First-principles data

Nb7Pt [I4/mmm] / r2SCAN / N(E) within ~0.2 eV of EF 0.739 states/eV per atom
La2RhZnC [P4/mmm] / r2SCAN / ΔHf -0.43 eV atom⁻¹
CaIn2PbI6 [R3] / PBEsol / second-order elastic constant C44 6.16 GPa / highest phonon frequency at q = 0 for the cell used in the calculation 160.3 cm⁻¹ / polycrystalline Poisson's ratio ν (Hill average) 0.400 / vL (polycrystal) 2.197 km/s / aggregate shear-wave velocity VS 0.898 km/s / elastic-constant Debye temperature TD 86.52 K
Zr2CrFe3 [R-3m] / PBEsol (remark: not the ground state) / bulk modulus K 193 GPa
B19′ TiPd / PBEsol / N(E) within ~0.2 eV of EF 1.062 states/eV per atom / Fermi velocity averaged over the Fermi surface 2.990 10⁵ m/s
ordered Cd0.125Zn0.875Se0.25Te0.75 [Pmm2], +1.6% biaxial strain parallel to (010), zero out-of-plane strain / PBEsol (remark: doubtful) / total (electronic + ionic) dielectric constant 12.2
Y2TeSe [P4mm] / PBEsol / volume per atom 25.7 A^3/atom
GaAl5PAs5 [P3m1] / SCAN / volume per atom 22.4 A^3/atom